Zr3O3N2 in Cmcm by DFT-r2SCAN -> ωLO,max 782 1/cm
ZrIrBi in F-43m, evaluated at temperature T = 600 K by DFT-r2SCAN -> frequency at 50% cumulative lattice thermal conductivity 55 1/cm, frequency at 90% cumulative lattice thermal conductivity 101 1/cm
CuGaAl4Se8 in P-42m by DFT-r2SCAN (remark: signs depend on the cell's orientation) -> piezoelectric constant d14 -2.5 pC/N, piezoelectric constant d36 -1.6 pC/N
Li4Ba3Sn8 in C2/m by r²SCAN with spin–orbit coupling (remark: The undoped crystal's own electrons and holes change the coefficient by 10 μV/K or more up to 10²⁰ per cm³ at 300 K, up to 10²¹ at 600 K and up to 10²¹ at 900 K, and the second set's often at heavier doping and lower temperature too. Those values, of which some even have their sign reversed, hang on the overlap, and on giving electrons and holes the same relaxation time. r2SCAN can close a real gap. HSE06 gives these bands no gap) -> thermopower S at 300 K (undoped, direction of third-highest electrical conductivity) -10 μV/K, thermopower S at 600 K (undoped, direction of third-highest electrical conductivity) 0 μV/K, thermopower S at 900 K (undoped, direction of third-highest electrical conductivity) 17 μV/K
Mg2In2SeS4 in P-3m1, evaluated at temperature T = 600 K by r²SCAN+rVV10 -> κL,a 4.0 W/m-K, b-axis lattice thermal conductivity 4.0 W/m-K
TmRuGe in Pnma by DFT-r2SCAN -> ΔSC (no 4f moments) 0.35 meV, relative variation of the superconducting energy gap with 4f local moments excluded 32 %, London penetration depth λL without 4f magnetic moments 78 nm, coherence length ξ neglecting 4f moments 110 nm, phonon-enhanced Sommerfeld coefficient 9.0 mJ/(K² mol of formula units), total DOS at the Fermi level (both spins) 0.80 per eV per atom
BaSrPtO3 in C2/m by DFT-r2SCAN -> mean on-site interatomic force constant (IFC) for Ba 109 N/m, mean on-site interatomic force constant (IFC) for Sr 116 N/m, mean on-site interatomic force constant (IFC) for Pt 358 N/m, mean on-site interatomic force constant (IFC) for O 144 N/m
Zr2NiAs2 in P63/mmc by DFT-r2SCAN -> intrinsic resistivity at 300 K 41.0 μΩ·cm
Ag2Zn3F8 in C2/m by DFT-r2SCAN -> rms vibrational amplitude of silver along a single axis at T = 0 K 0.051 Å, rms vibrational amplitude of zinc along a single axis at T = 0 K 0.048 Å, rms vibrational amplitude of fluorine along a single axis at T = 0 K 0.069 Å
CaMg2TeO6 in R3 by DFT-r2SCAN (remark: without LO-TO splitting) -> highest-frequency Γ mode without LO–TO splitting 717 1/cm
Zn3BeTe4 in P-43m by DFT-r2SCAN (remark: signs depend on the cell's orientation) -> second-harmonic generation coefficient d14 35.0 pm/V
Sr3Lu4O9 in R3 by DFT-r2SCAN -> ωLO,max 676 1/cm